Computed values

Crystal, Case, Functional, Remark, net reaction energy per atom removed [eV]
(01-12) InF3, "reaction In* + 3 F* + 3 H2O(g) → In vacancy + In(OH)3(g) + 3 HF(g) at a top In atom (originally bonded to 6 F), cell area 1.17 nm²", ωB97M-V//r²SCAN+rVV10, r2SCAN+rVV10 missed its lab check on which materials etch, 5.74